DFT results

MVS gives Ge3S2Te4 (P3m1) (+1% biaxial strain in the (0001) plane, other dimensions held) a density of states N(E) averaged over approximately E_F ± 0.2 eV of 0.454 states/eV per atom. GAM gives Ga2InLaPd (Imm2) (+4.5% biaxial strain in the (100) plane) a density of states N(E) averaged over approximately E_F ± 0.2 eV of 0.624 states/eV per atom. r²SCAN gives ordered Hf2.5Zr0.5ZnO (Amm2) (at 8 GPa) a density of states N(E) averaged over approximately E_F ± 0.2 eV of 0.548 states/eV per atom. HSE gives C3SiTa3Ti (R3m) a density of states N(E) averaged over approximately E_F ± 0.2 eV of 0.367 states/eV per atom. MVS gives manganese disulfide (P-3m1) (+1.2% biaxial strain in the (0001) plane) a density of states N(E) averaged over approximately E_F ± 0.2 eV of 0.192 states/eV per atom, an average band velocity magnitude at E_F of 3.824 10⁵ m/s, an electron spin polarization in an energy window around E_F of 87.79 % and a maximum spin magnetic moment on a single atom of 3.376 Bohr magnetons. As measured, unstrained MnS2 (Pa-3) has an ordered moment of 5 μB (for Mn, 4.2 K). DFT-LDA predicts that CrMoN3V (P3m1) has a density of states N(E) averaged over approximately E_F ± 0.2 eV of 0.608 states/eV per atom, an electron spin polarization in an energy window around E_F of -1.70 % and a maximum spin magnetic moment on a single atom of 1.566 Bohr magnetons. DFT-LDA gives HfScSn (P4/nmm) a density of states N(E) averaged over approximately E_F ± 0.2 eV of 0.684 states/eV per atom. HSE gives Ni2Pd3 (C2/c) (spins ferromagnetic) a density of states N(E) averaged over approximately E_F ± 0.2 eV of 0.312 states/eV per atom, an electron spin polarization in an energy window around E_F of -37.27 % and a maximum spin magnetic moment on a single atom of 1.515 Bohr magnetons.